hybrid DFT (HSE06) run on monoclinic Cu2NaFr2Cl6 (C2/m) finished: size of the largest magnetic moment inside any copper atomic sphere = 0.36 Bohr magnetons
hybrid DFT (HSE06) run on SrBiMnFeO6 (R3) finished: size of the largest magnetic moment inside any iron atomic sphere = 3.98 Bohr magnetons, size of the largest magnetic moment inside any manganese atomic sphere = 2.75 Bohr magnetons
hybrid DFT (HSE06) run on tetragonal NiYBaO4 (I4mm) finished: size of the largest magnetic moment inside any nickel atomic sphere = 1.18 Bohr magnetons
hybrid DFT (HSE06) run on PbNiTeO6 (P-31c) finished: size of the largest magnetic moment inside any nickel atomic sphere = 1.77 Bohr magnetons
hybrid DFT (HSE06) run on triclinic C11H9Br3Cu2N2O2 (P-1) finished: size of the largest magnetic moment inside any copper atomic sphere = 0.67 Bohr magnetons, size of the largest magnetic moment inside any oxygen atomic sphere = 0.12 Bohr magnetons, size of the largest magnetic moment inside any bromine atomic sphere = 0.12 Bohr magnetons
hybrid DFT (HSE06) run on Na4Co7O14 (P-6) finished: size of the largest magnetic moment inside any cobalt atomic sphere = 1.04 Bohr magnetons
hybrid DFT (HSE06) run on Rb2Y2BiO6 (C2/m) finished: size of the largest magnetic moment inside any oxygen atomic sphere = 0.15 Bohr magnetons, size of the largest magnetic moment inside any bismuth atomic sphere = 0.12 Bohr magnetons
hybrid DFT (HSE06) run on brownmillerite dicalcium ferrite finished: size of the largest magnetic moment inside any iron atomic sphere = 3.94 Bohr magnetons, size of the largest magnetic moment inside any oxygen atomic sphere = 0.12 Bohr magnetons [lab value: ordered moment = 4.5 μB (for Fe, 4.2 K)]
hybrid DFT (HSE06) run on monoclinic RhPbH2F8 (C2/m) finished: size of the largest magnetic moment inside any rhodium atomic sphere = 0.62 Bohr magnetons
hybrid DFT (HSE06) run on MgCrSiO5 (C2/c) finished: size of the largest magnetic moment inside any chromium atomic sphere = 1.74 Bohr magnetons, size of the largest magnetic moment inside any oxygen atomic sphere = 0.11 Bohr magnetons
hybrid DFT (HSE06) run on monoclinic CoZnRbCs5O5 (Cm) finished: size of the largest magnetic moment inside any cobalt atomic sphere = 2.40 Bohr magnetons, size of the largest magnetic moment inside any oxygen atomic sphere = 0.16 Bohr magnetons
hybrid DFT (HSE06) run on monoclinic PtTlH2Cl8 (C2/m) finished: size of the largest magnetic moment inside any thallium atomic sphere = 0.27 Bohr magnetons, size of the largest magnetic moment inside any chlorine atomic sphere = 0.11 Bohr magnetons